First-principles data

| Crystal | Space group | Functional | Density of electronic states g(E) within roughly 0.2 eV on either side of the Fermi level [states/eV per atom] | Spin polarisation of the electronic states near the Fermi level [%] | Highest spin moment of any atom [μB] |
|---|---|---|---|---|---|
| tetragonal UCuAs₂ | P4/nmm | SCAN+rVV10 | 1.758 | 91.09 | 2.321 |